Calculated properties

With r²SCAN ΔSCF on r²SCAN+rVV10 geometries, we obtain for a surface F atom (bonded to Si, and to Hf of the adsorbate; level with the adsorbate-free surface's top heavy atom) beside intact adsorbed Hf(OMe)4 on β-Si3N4 (0001) covered by 6.0 F and 6.0 NH per square nanometre (at a coverage of 0.67/nm²) (remark: its lab check passed, but had no case like this; at best metastable, as a reacted form is lower) a core-level F 1s binding energy (from the vacuum level of the adsorbate-free surface, calibrated to one measured line) of 692.36 eV.

With transition-state theory on RPBE//r²SCAN+rVV10, we obtain for the reaction O-AlMe(OiPr)* + H2O → O-Al(OH)(OiPr)* + CH4 (co-reactant's ligand exchange; following O-H* + AlMe2(OiPr) → O-AlMe(OiPr)* + CH4; the grafted Al is bonded to one O and one OH of the surface) on OH-covered a-Ta2O5 with 4.7 OH nm⁻² (1.27 nm² slab cell) (remark: r2SCAN+rVV10 missed its lab check on barriers; one patch of a glass that a learned potential made) a log10 of the rate of crossing the barrier in s⁻¹ (from the gas at 1 Torr, per free site, 100 °C) of -5.3, a log10 of the rate of crossing the barrier in s⁻¹ (from the gas at 1 Torr, per free site, 200 °C) of -3.8, a log10 of the rate of crossing the barrier in s⁻¹ (from the gas at 1 Torr, per free site, 300 °C) of -2.8, a log10 of the rate of crossing the barrier in s⁻¹ (from the gas at 1 Torr, per free site, 400 °C) of -2.0, a log10 of the rate constant of crossing the barrier in s⁻¹ (from the adsorbed state, 100 °C) of 2.5 and a log10 of the rate constant of crossing the barrier in s⁻¹ (from the adsorbed state, 200 °C) of 4.7.

Calculations on one impact of a neutral 50 eV Ar atom on single free layer of graphene (incidence angle 75° from the surface normal, impact parameters 1.77 and 1.39 Å to two top-layer C atoms, slab at 0 K, depth measured from the topmost host atom, positive inward) with r²SCAN molecular dynamics (remark: one trajectory, not a mean) yield a kinetic energy of the slab (at 25.9 fs) of 0.03 eV, a kinetic energy of the slab (at 30.1 fs) of 0.08 eV, a kinetic energy of the slab (at 50.7 fs) of 1.58 eV, a kinetic energy of the slab (at 69.2 fs) of 2.56 eV, a kinetic energy of the slab (at 91.2 fs) of 2.67 eV and a kinetic energy of the slab (at 113.1 fs) of 2.48 eV.

Calculations on a free-standing wire, 0.61 nm across and running along [001], of PdSi (No. 62) (longitudinal transport at 300 K, one 12-atom Pd6Si6 unit per period) with RPBE on rescaled r²SCAN geometries (remark: not checked against measurements) yield a ballistic conductance (Fermi level shifted by -0.2 eV) of 1.95 G₀, a ballistic conductance (Fermi level shifted by -0.1 eV) of 1.13 G₀, a ballistic conductance (Fermi level shifted by +0.1 eV) of 1.08 G₀ and a ballistic conductance (Fermi level shifted by +0.2 eV) of 1.03 G₀.

With r²SCAN+rVV10//rev-vdW-DF2, we obtain for the CH3N(CH2)CH3* → CH3N(CH)CH3* + H* step on the (101) face of Al/Cu-terminated θ-CuAl2 (remark: the same calculation in rev-vdW-DF2 missed its lab check) an activation barrier from the adsorbed reactant of 1.16 eV.

Calculations on O + GeH4 → OH + GeH3 (abstraction, gas phase) with transition-state theory with Eckart tunneling on r²SCAN-D4//ωB97X-D3(BJ) yield a log10 of the rate constant in cm³ molecule⁻¹ s⁻¹ (100 °C, high-pressure limit) of -9.2, a log10 of the rate constant in cm³ molecule⁻¹ s⁻¹ (200 °C, high-pressure limit) of -9.2, a log10 of the rate constant in cm³ molecule⁻¹ s⁻¹ (300 °C, high-pressure limit) of -9.2 and a log10 of the rate constant in cm³ molecule⁻¹ s⁻¹ (400 °C, high-pressure limit) of -9.3.

Calculations on a threefold-coordinated Si with two Si and one O neighbours and a dangling bond, near the SiO2/Si(001) interface (model 3) (0.7 Å into the Si from interface 2, total charge 0, reaction: Si• + HF → Si-F + H) with r²SCAN+rVV10 (remark: one path at one site in one model; not checked against measurements) yield a reaction energy from separated reactants to separated products of 0.07 eV.

Calculations on gaseous C2F4 (name: tetrafluoroethylene) with binary-encounter-Bethe (BEB) theory on G0W0 levels//ωB97X-D3(BJ) (remark: not checked against measurements) yield an electron-impact ionization rate coefficient (Maxwellian electrons, kT = 2 eV) of 5.8e-17 m³/s, an electron-impact ionization rate coefficient (Maxwellian electrons, kT = 3 eV) of 5.5e-16 m³/s, an electron-impact ionization rate coefficient (Maxwellian electrons, kT = 5 eV) of 4.6e-15 m³/s and an electron-impact ionization rate coefficient (Maxwellian electrons, kT = 10 eV) of 3.3e-14 m³/s.

Calculations on Al3Sc (Pm-3m) (L12 structure, under a constant hydrostatic tension of 2 GPa, in tension along [100], other stresses relaxed, stress and strain counted from the hydrostatic state) with DFT-r2SCAN (remark: past the first instability in r2SCAN) yield a strain enthalpy (at 12.5% tensile strain) of 115.1 meV/atom, a strain enthalpy (at 15% tensile strain) of 152.3 meV/atom, a strain enthalpy (at 17.5% tensile strain) of 191.1 meV/atom, a strain enthalpy (at 20% tensile strain) of 231.7 meV/atom, a strain enthalpy (at 22.5% tensile strain) of 274.1 meV/atom and a strain enthalpy (at 25% tensile strain) of 317.8 meV/atom.

With DFT-PBEsol, we obtain for the solute Zn on the (100) surface of Cu (Fm-3m) (unreconstructed, with the step along [011], on the vicinal (9 -1 1) surface with terraces 11.4 Å wide, one Zn per 7.6 Å of step, with Zn as an adatom on the terrace) (remark: converged only to about 0.04 eV) a change in the work function from the clean surface's of -0.21 eV.

With scalar-relativistic CCSD(T), we obtain for the isolated neutral Ti–Cs diatomic system (lowest state found, head-on (180° c.m. scattering), c.m. energies) (remark: not checked against measurements; less sure, as one determinant describes the pair poorly) a distance of closest approach (at 1 eV) of 2.442 Å.

With r²SCAN+rVV10, we obtain for a surface Co atom (bonded to H and 9 Co; level with the adsorbate-free surface's top heavy atom; one of 2 alike) beside the adsorbed product of the step OMe* → H2C=O* + H* (earlier: OMe is adsorbed alone) on clean (0001) surface of cobalt (at a coverage of 1.19/nm²) (remark: the product may have lower forms) a bond length Co-H of 1.76 Å, a shortest bond length Co-Co of 2.39 Å and a longest bond length Co-Co of 2.52 Å.

With RPBE on r²SCAN geometries, we obtain for solute Ga atoms in IrSi (No. 62) (Δμi ≤ 0 and vacancy E_f ≥ 0 as the only bounds on the rich limits, no limits from other compounds) (remark: the same calculation in r2SCAN missed its lab check) an equilibrium activation energy of diffusion by Si vacancies, from its most stable site (Ir-rich) of 2.85 eV and an equilibrium activation energy of diffusion by Si vacancies, from its most stable site (Si-rich) of 5.25 eV.

Calculations on an O atom (bonded to 1 Zn at 1.98 Å and 3 In at 2.11 to 2.34 Å; 4.7 Å from the defect's centre; 2.4 Å into the amorphous In3GaZn2O8 from the interface) at an O vacancy (charge 0; 5.2 Å into the amorphous In3GaZn2O8 from the interface) in a stack of bilayer of a-Al2O3 on top of a-In3GaZn2O8 with PBEsol ΔSCF on HSE06 geometries (remark: atoms' shifts narrowly missed their lab check; one small model of the interface) yield a core-level O 1s binding-energy shift (relative to the same atom without the defect) of 0.33 eV, an initial-state part of the O 1s shift (relative to the same atom without the defect) of 0.32 eV and a final-state (screening) part of the O 1s shift (relative to the same atom without the defect) of 0.01 eV.

With DFT-HSE06, we obtain for Au on Ge's site in diamond-cubic Ge (Fd-3m) (at the measured lattice, charge -2, spin 1/2, about Cs symmetry, nucleus: Ge with 4 Ge at 2.45 to 2.46 Å, 6.03 Å from the atom with the most spin, mean of 2 alike) (remark: sensitive to the k-mesh; the isotropic part lacks core polarization) a principal ⁷³Ge hyperfine value (smallest in size) of -14.2 MHz, a principal ⁷³Ge hyperfine value (middle in size) of -14.7 MHz and a principal ⁷³Ge hyperfine value (largest in size) of -20.3 MHz.

Calculations on GaSb (F-43m) (under a constant hydrostatic tension of 2 GPa, in shear on (111) along [11-2], other stresses relaxed, stress and strain counted from the hydrostatic state) with DFT-r2SCAN yield a shortest Ga-Sb distance (among the unstrained crystal's neighbours, at the highest stress) of 2.68 Å and a longest Ga-Sb distance (among the unstrained crystal's neighbours, at the highest stress) of 2.79 Å.

With HISS, we obtain for interstitial O near the interface of amorphous Al2O3 on amorphous InGaZnO4 (0.5 Å into the amorphous InGaZnO4 from interface 2, bonded to 1 O + 1 Zn at charge +2, bonded to 1 Al + 2 In + 1 Zn at charge -2, Fermi level at the VBM of amorphous InGaZnO4, against O2 molecules) (remark: one site in one model; not converged with the cell's size; not checked against measurements) a formation energy (charge +2) of -2.50 eV.

Calculations on Mo randomly substituted for Ta in Ta (No. 229) (N_defects/N_sites = 12.0/100) with DFT-PBEsol yield a typical distance from Mo to the nearest Mo of 3.03 Å, a typical distance from Mo to the nearest Ta of 2.76 Å and a typical distance from Ta to the nearest Ta of 2.81 Å.

Calculations on C on Si's site next to N on O's site in α-quartz SiO2 (P3221) (in its lowest form at each charge) with DFT-r2SCAN (remark: not checked against measurements) yield a relaxation volume (charge 0) of -24.2 Å³.

Calculations on the gas-phase protolysis VOCl3 + H2O2 → VO(OOH)Cl2 + HCl with r²SCAN-D4//ωB97X-D3(BJ) (remark: the same calculation in ωB97M-V missed its lab check on activation energies) yield an activation enthalpy at 298 K (from separated reactants, singlet path) of 22.4 kJ/mol.

With DFT-r2SCAN, we obtain for diamond:As (Fd-3m host, 1.56% As occupancy of the C sites, 2.8×10²¹ dopants per cm³) (periodic dopants in charge state q = 0, undoped lattice parameters from r2SCAN, w/o SOC) (remark: not checked against measurements) a band velocity relative to the undoped band's (corrected for the array's band folding, at the Fermi surface) of 0.93, a spectral weight kept by the unfolded band (at the Fermi surface) of 93 %, a share of the band on As (at the Fermi surface) of 8.6 % and a share of the band on the replaced atom before doping (at the Fermi surface) of 1.6 %.

With r²SCAN+rVV10, we obtain for nickel at an interstitial site (Ni_i) in cristobalite-like GeSe2 (No. 122) a Bader charge of the Ni atom (defect charge +2) of 0.70 e, a Bader charge of the Ni atom (defect charge +1) of 0.48 e, a Bader charge of the Ni atom (defect charge 0) of 0.27 e and a Bader charge of the Ni atom (defect charge -1) of 0.28 e.

With r²SCAN+rVV10, we obtain for wurtzite-structure AlN containing 16.7 at.% calcium and 16.7 at.% zirconium relative to total cations ((0001) film, εxx = εyy = +1%, single SQS cell (Al32Ca8Zr8N48), lowest unconstrained switching pathway found, 48 f.u. switched) (remark: not checked against measurements) a switching barrier of 41.4 meV per formula unit.

With PBEsol on r²SCAN geometries, we obtain for solute Ge atoms in WSi2 (No. 139) (Δμi ≤ 0 and vacancy E_f ≥ 0 as the only bounds on the rich limits, no limits from other compounds) (remark: not checked against measurements; may not be converged with the cell's size; this route is in doubt) an equilibrium activation energy of diffusion as an interstitial, from its most stable site (W-rich) of 8.94 eV and an equilibrium activation energy of diffusion as an interstitial, from its most stable site (Si-rich) of 8.27 eV.